PBEsol run on RuIrO4 in P-421m, Al incorporated on the Ru sublattice, 1/4 substitution finished: electronic DOS in a window of about ±0.4 eV centered on the Fermi energy = 0.483 states/eV per atom
PBEsol run on CoNi3Si8 in Pm-3m, neutral missing Ni atom, 24-atom host supercell finished: electronic DOS in a window of about ±0.4 eV centered on the Fermi energy = 0.237 states/eV per atom
PBE run on Ga5AlN4P2 in P3m1 finished: electronic DOS in a window of about ±0.4 eV centered on the Fermi energy = 0.067 states/eV per atom
r2SCAN run on Ti8C5 in R-3m, neutral interstitial B atom, 26-atom host supercell finished: electronic DOS in a window of about ±0.4 eV centered on the Fermi energy = 0.448 states/eV per atom
rev-vdW-DF2 run on HfVS4 in P-3m1, Fe incorporated on the vanadium sublattice, 1/4 substitution finished: electronic DOS in a window of about ±0.4 eV centered on the Fermi energy = 0.484 states/eV per atom, DOS spin polarization near EF = 14.86 %, total magnetization of the cell = 4.79 μ_B, largest atomic spin magnetic moment = 2.094 μ_B
PBEsol run on RbLi2Au3 in P-3m1 finished: electronic DOS in a window of about ±0.4 eV centered on the Fermi energy = 0.255 states/eV per atom
PBE run on hexagonal diamond Sn in P63/mmc, As on a lattice site, dopant: As, 6.25% finished: electronic DOS in a window of about ±0.4 eV centered on the Fermi energy = 0.224 states/eV per atom
PBE run on cubic PdSe2 finished: electronic DOS in a window of about ±0.4 eV centered on the Fermi energy = 0.574 states/eV per atom
PBEsol run on Hf4C3N in P4/mmm, Cl substituting for N, under +1.6% of biaxial strain in the (001) plane, 1 in 4 finished: electronic DOS in a window of about ±0.4 eV centered on the Fermi energy = 0.193 states/eV per atom
PBEsol run on TaVWN3 in P-6 finished: electronic DOS in a window of about ±0.4 eV centered on the Fermi energy = 0.548 states/eV per atom
PBEsol run on FeCoPtNi in Cm finished: electronic DOS in a window of about ±0.4 eV centered on the Fermi energy = 0.961 states/eV per atom, DOS spin polarization near EF = -46.32 %, largest atomic spin magnetic moment = 2.709 μ_B, mixing energy relative to FePt2Ni and FeCo2Ni in the Pmm2 structure = -15.85 meV/atom
PBE run on CoNi3O6 in R3 finished: electronic DOS in a window of about ±0.4 eV centered on the Fermi energy = 0.510 states/eV per atom, DOS spin polarization near EF = 44.41 %, largest atomic spin magnetic moment = 1.007 μ_B, mixing energy relative to Ni2O3 and Co2O3 in the R-3c structure = -8.810 meV/atom
PBE run on Ag6InSn in P4/mmm, Zn substituting for Sn, 1 in 4 (remark: doubtful) finished: electronic DOS in a window of about ±0.4 eV centered on the Fermi energy = 0.308 states/eV per atom
revTPSS run on LaRhAs in I41md, Si incorporated on the As sublattice, dopant: Si, 25% finished: electronic DOS in a window of about ±0.4 eV centered on the Fermi energy = 0.581 states/eV per atom
PBEsol run on tetragonal WSi2, Ni incorporated on the Si sublattice, doped with 10% nickel and biaxially strained by -3.6% in the (001) plane finished: electronic DOS in a window of about ±0.4 eV centered on the Fermi energy = 0.355 states/eV per atom
r²SCAN+SOC run on LaRu3B2 in P6/mmm finished: electronic DOS in a window of about ±0.4 eV centered on the Fermi energy = 0.710 states/eV per atom
RPBE run on TiTaCN in R3m, neutral N-on-C antisite, 28-atom host supercell finished: electronic DOS in a window of about ±0.4 eV centered on the Fermi energy = 0.347 states/eV per atom
PBE run on HfZr2N3 in P-3m1, Ti incorporated on the Hf sublattice, 1/4 substitution finished: electronic DOS in a window of about ±0.4 eV centered on the Fermi energy = 0.337 states/eV per atom
WC run on K in Im-3m (remark: doubtful: the pseudopotential, basis or grid may have caused an error) finished: electronic DOS in a window of about ±0.4 eV centered on the Fermi energy = 0.691 states/eV per atom
PBE+D3(BJ) run on TaWS2Se2 in P3m1, I incorporated on the Se sublattice (next to 3 W), 1/8 substitution (remark: doubtful: the average over energy may be far from the value at the Fermi level itself, and can even change the other way) finished: electronic DOS in a window of about ±0.4 eV centered on the Fermi energy = 0.349 states/eV per atom
PBEsol run on BaMn2As2 in I4/mmm, Pb substituting for As, 1 in 10 (remark: not the ground state) finished: electronic DOS in a window of about ±0.4 eV centered on the Fermi energy = 0.777 states/eV per atom, DOS spin polarization near EF = -15.93 %, total magnetization of the cell = 21.23 μ_B, largest atomic spin magnetic moment = 2.343 μ_B
PBE+D3 run on Li2AgIn2 in R3m, neutral missing Li atom (8-fold site), 35-atom host supercell finished: electronic DOS in a window of about ±0.4 eV centered on the Fermi energy = 0.243 states/eV per atom
PBEsol run on MgZnHf4N6I2 in I4/mmm (remark: doubtful) finished: electronic DOS in a window of about ±0.4 eV centered on the Fermi energy = 0.205 states/eV per atom
PBE run on trigonal PtBi2 in P31m, Pb incorporated on the Bi sublattice (site 1 of 3), dopant: Pb, 5.56% finished: electronic DOS in a window of about ±0.4 eV centered on the Fermi energy = 0.431 states/eV per atom